Calculated properties

Within rev-vdW-DF2, Cp adsorbed on Si-terminated NiSi2(111) precovered with 5.2 CH3 per nm² (1.15 nm² cell) is found to have a net adsorbate charge (Bader partitioning of the electron density) of -0.61 e, an adsorption-induced work function change of -0.01 eV and a top harmonic vibrational frequency of the adsorbed species of 3176 cm^-1. Ni(tmeda) adsorbed on Al-terminated NiAl(100) (tmeda: tetramethylethylenediamine) was studied in rev-vdW-DF2, where its net adsorbate charge (Bader partitioning of the electron density) equals -1.67 e, its ΔΦ upon adsorption (1 adsorbate per 1.0 nm²) equals -1.59 eV and its top harmonic vibrational frequency of the adsorbed species equals 3048 cm^-1. Al(C2H5)3 adsorbed on the Al-terminated Al3Ti(110) surface precovered with 17.1 Al atoms/nm² (1.4 nm² cell) was studied in rev-vdW-DF2, where its net adsorbate charge (Bader partitioning of the electron density) equals -0.20 e, its adsorption-induced work function change equals 0.05 eV and its top harmonic vibrational frequency of the adsorbed species equals 2984 cm^-1. Within rev-vdW-DF2, Ta* on Al-terminated Al3Ta(110) with I preadsorbed at a coverage of 2.9 nm⁻² (1.4 nm² cell) (remark: an adsorbed state may be short-lived) is found to have a net adsorbate charge (Bader partitioning of the electron density) of 0.40 e, an adsorption-induced work function change of -0.01 eV and a top harmonic vibrational frequency of the adsorbed species of 157 cm^-1. octafluorocyclobutane adsorbed on bare In0.5Ga0.5As(110) (coverage 0.69 per nm², intact) was studied in r²SCAN+rVV10 (remark: the alloy is an ordered stand-in), where its Bader net charge on the adsorbed molecule or its fragments equals -0.08 e and its E_vac(after adsorption) − E_vac(before adsorption) equals -0.15 eV. MoOBr adsorbed on Si-terminated Mo3Si(110) precovered with 8.9 O per nm² (1.35 nm² cell) was studied in rev-vdW-DF2 (remark: the surface itself rearranges; the layer has a lower arrangement that the search missed), where its net adsorbate charge (Bader partitioning of the electron density) equals -0.73 e, its adsorption-induced work function change equals 0.12 eV and its top harmonic vibrational frequency of the adsorbed species equals 644 cm^-1. Within r²SCAN+rVV10, Cu(100) with adsorbed TaCl5 and no other surface species or termination layer (coverage 0.99 per nm², intact) is found to have a Bader net charge on the adsorbed molecule or its fragments of -0.64 e and a work function change upon adsorption of 0.52 eV. the Ta(CH3)3Cl2 adsorbate on the Si termination of TaSi2(10-12) with an existing CH3 adlayer (6.5 CH3 nm⁻²) (1.53 nm² cell) was studied in rev-vdW-DF2 (remark: the surface itself rearranges), where its net adsorbate charge (Bader partitioning of the electron density) equals -0.07 e, its adsorption-induced work function change equals 0.04 eV and its top harmonic vibrational frequency of the adsorbed species equals 3028 cm^-1. Within rev-vdW-DF2, Ru(CH3C(CH2)CH3)Cl3 on Al/Ru-terminated RuAl(110) is found to have a net adsorbate charge (Bader partitioning of the electron density) of -1.48 e, a ΔΦ upon adsorption (1 adsorbate per 1.01 nm²) of -0.25 eV and a top harmonic vibrational frequency of the adsorbed species of 3024 cm^-1. Within rev-vdW-DF2, SiH4 on δ-Ni2Si(100) in the b < a < c setting, Ni-terminated, precovered with CO (5.7 nm⁻²) (1.05 nm² cell) (remark: the layer rearranges into a higher form than its reference, and a lower one may exist; it may split as it lands) is found to have a net adsorbate charge (Bader partitioning of the electron density) of 0.05 e, an adsorption-induced work function change of -0.15 eV and a top harmonic vibrational frequency of the adsorbed species of 2169 cm^-1. Within rev-vdW-DF2, SiH2CH3 adsorbed on Si-terminated C54-TiSi2(111) precovered with 1.7 C6H6 per nm² (1.82 nm² cell) is found to have a net adsorbate charge (Bader partitioning of the electron density) of -0.08 e, an adsorption-induced work function change of -0.08 eV and a top harmonic vibrational frequency of the adsorbed species of 3023 cm^-1. Ru(EtCp)2 adsorbed on Ru(10-15) precovered with 5.9 NH per nm² (1.69 nm² cell) was studied in rev-vdW-DF2 (remark: the layer rearranges into a higher form than its reference, and a lower one may exist; an adsorbate's ring lies on the surface, and has nearly left its metal; an adsorbed state may be short-lived; the search may have missed a lower arrangement of the layer), where its net adsorbate charge (Bader partitioning of the electron density) equals -0.43 e, its adsorption-induced work function change equals -0.63 eV and its top harmonic vibrational frequency of the adsorbed species equals 3116 cm^-1. C6H6-precovered Mo(110) (1.7 C6H6 per nm²) with adsorbed CH3 (1.75 nm² cell) was studied in rev-vdW-DF2, where its net adsorbate charge (Bader partitioning of the electron density) equals -0.55 e, its adsorption-induced work function change equals -0.06 eV and its top harmonic vibrational frequency of the adsorbed species equals 2851 cm^-1. Si2H6 adsorbed on bare GaAs(110) (coverage 0.74 per nm², intact) was studied in r²SCAN+rVV10 (remark: some Bader basins are ill defined), where its Bader net charge on the adsorbed molecule or its fragments equals 0.00 e. Within r²SCAN+rVV10, GaN(0001) with OH on three of every four top Ga atoms and H2O on the fourth, with adsorbed SiF4 (coverage 0.95 per nm², intact) (remark: the slab has an unscreened polarization field; the surface is metastable, as it has a lower form; a bond of the surface opens) is found to have a Bader net charge on the adsorbed molecule or its fragments of -0.06 e and an E_vac(after adsorption) − E_vac(before adsorption) of 1.03 eV. Within rev-vdW-DF2, SiH2I2 adsorbed on the Co/Si-terminated (100) surface of CoSi at an acetylacetonate precoverage of 2.6 nm⁻² (1.56 nm² cell, acac: acetylacetonate) (remark: it may split as it lands) is found to have a net adsorbate charge (Bader partitioning of the electron density) of -0.22 e, an adsorption-induced work function change of 0.10 eV and a top harmonic vibrational frequency of the adsorbed species of 2059 cm^-1.